DFT results

DFT-LDA run on AlCu (P63/mmc), on the lattice of SnCu finished: electronic density of states near the Fermi level (within about 0.2 eV) = 0.533 states/eV per atom, average Fermi velocity = 8.646 10⁵ m/s
LAK run on NbMo (Cmm2), -0.5% biaxial strain in the (001) plane finished: electronic density of states near the Fermi level (within about 0.2 eV) = 0.659 states/eV per atom